| Compound | Case | Theory | Remark | Result |
|---|---|---|---|---|
| hydrogen interstitial (H_i) in the vicinity of the SiO2–4H-SiC(1-100) interface | 0.1 Å into the 4H-SiC from interface 1, bonded to 1 O at charge +1, bonded to 1 O at charge -1 | HSE06 | one site in one model; the H stays a proton, with its electrons on the stack's own atoms; its depth differs with its charge; this method missed its lab check | effective correlation energy U (charge 0) 0.20 eV |
| interstitial H near the interface of Al2O3 on Al0.25Ga0.75N(0001) | 1.2 Å into the amorphous Al2O3 from interface 1, the Ga face, (0001), of Al0.25Ga0.75N against Al2O3, bonded to 1 O at charge +1, bonded to 1 Al at charge -1 | TASK | one site in one model; the H stays a proton, with its electrons on the stack's own atoms; its depth differs with its charge; the same calculation in HSE06 missed its lab check | effective correlation energy U (charge 0) -1.61 eV |
| Si dangling bond back-bonded to two Si atoms and one O atom near the interface of a Si(001)/SiO2/Al-doped HfO2 stack | 0.6 Å deep in Si, interface 1, top SiO2/Si(001) interface | HSE06 | one site in one model; this method failed its lab check | effective correlation energy U (charge 0) 0.89 eV |
| single N-for-O substitution in an amorphous InGaZnO4 model obtained by cooling at 270 K ps⁻¹ | at an O site with original Ga–O bonds of 1.90 and 2.04 Å and In–O bonds of 2.12 and 2.30 Å | HSE06 | a learned potential made the glass; not checked against measurements, and a related check on crystals missed; a single hole may be bound too weakly; one site in one model | effective correlation energy U -0.68 eV |
| interstitial O2 molecule in a-InZnO with In:Zn = 1:1 | at a site beside a void where it rests at charge 0 as a triplet O2 molecule, with O bonded to In at 2.60 Å, and O bonded to Zn at 2.29 Å, Zn at 2.40 Å | r2SCAN | a learned potential made the glass; not checked against measurements, and a related check on crystals missed; one site in one model; includes a lasting rearrangement of the glass; in a larger cell the conduction band may take its electrons | effective correlation energy U 0.56 eV |
| a-InGaZnO (In:Ga:Zn = 2:1:3) with one O atom replaced by N | O site with initial bond lengths O–In = 2.05, 2.28, 2.29 Å and O–Zn = 2.16 Å | HSE06 (relaxed in HSE06) | a learned potential made the glass; not checked against measurements, and a related check on crystals missed; one site in one model | effective correlation energy U -0.32 eV |
| N_O in amorphous In-Ga oxide (In:Ga = 1:1) | at an O site with original bond lengths of 1.84 and 1.86 Å (Ga–O) and 2.08 Å (In–O) | HSE06 | a learned potential made the glass; not checked against measurements, and a related check on crystals missed; a single hole may be bound too weakly; one site in one model | effective correlation energy U -0.03 eV |
| H_i in the interfacial region of SiO2 on Si(110) | 0.1 Å on the Si side of interface 2, coordinated by 2 Si at charge +1 and by 1 Si at charge -1 | HISS | one site in one model; its depth differs with its charge; the same calculation in HSE06 missed its lab check | effective correlation energy U (charge 0) -0.34 eV |